{"formula": "antiperovskite Sc3InC", "sg": "#221", "case": "after r2SCAN structural relaxation", "xc": "LAK", "remark": "its Fermi surface is small, so slight doping could change this greatly", "ρ₀λ figure of merit in the constant-mean-free-path approximation [×10⁻¹⁶ Ω m²]": 184}
{"formula": "bromellite (beryllium monoxide)", "case": "As on the O site, 1×10²⁰ cm⁻³ of defects in the -1 charge state, neglecting phonon-carrier scattering", "xc": "r2SCAN + T-matrix and Boltzmann transport", "remark": "this method missed its lab check on dopants that give free carriers; the defect's scattering is probably a little low; the change in the bonds probably reaches beyond the atoms calculated", "average inverse relaxation time for phonon-defect scattering at 3 THz [ns⁻¹]": 6.2, "average inverse relaxation time for phonon-defect scattering at 4 THz [ns⁻¹]": 47, "average inverse relaxation time for phonon-defect scattering at 6 THz [ns⁻¹]": 340, "average inverse relaxation time for phonon-defect scattering at 8 THz [ns⁻¹]": 130, "average inverse relaxation time for phonon-defect scattering at 12 THz [ns⁻¹]": 140, "average inverse relaxation time for phonon-defect scattering at 16 THz [ns⁻¹]": 170}
{"formula": "(101) face of alpha-cristobalite SiO2 carrying 4.9 hydroxyls per square nanometre as single silanols", "case": "F atom (bonded to Ti; accepting an H bond from O; one of 4 alike) of intact adsorbed TiF4, areal coverage of 0.61 per square nanometer", "xc": "PBEsol ΔSCF on r2SCAN+rVV10 geometries", "remark": "its lab check passed, but had no case like this", "binding energy E_b of the fluorine 1s level with respect to the vacuum level of the surface without adsorbates (calibrated to one measured line) [eV]": 690.90}
{"formula": "an O vacancy with added 2 F near the interface of amorphous SiO2 on amorphous InGaZnO4", "case": "1.6 Å into the amorphous SiO2 from interface 1", "xc": "hybrid DFT (HSE06)", "remark": "one site in one model; includes a wider rearrangement of the stack; not checked against measurements", "binding energy relative to 2 separated F interstitials 3.8 Å deep in amorphous SiO2 (positive for binding), with the Fermi level at the a-InGaZnO4 VBM [eV]": 0.49}